Simulation summary

At the r2SCAN level, scandium replacing hafnium (ScHf) in orthorhombic WHfSi (#62) (site fraction 1/8) shows a DOS near EF (about ±0.4 eV) of 0.339 states/eV per atom.
According to SCAN+rVV10, tetragonal Al3CuCo2 (#123) has a DOS near EF (about ±0.4 eV) of 0.364 states/eV per atom.
According to HSE06, cadmium replacing zinc (CdZn) in monoclinic Al3Zn (#12) (site fraction 1/9) has a DOS near EF (about ±0.4 eV) of 0.335 states/eV per atom.
At the PBEsol level, a neutral lanthanum-on-magnesium antisite (LaMg) (9-fold site) in tetragonal ScLa3Mg4 (#123) (32-atom supercell) shows a DOS near EF (about ±0.4 eV) of 1.077 states/eV per atom.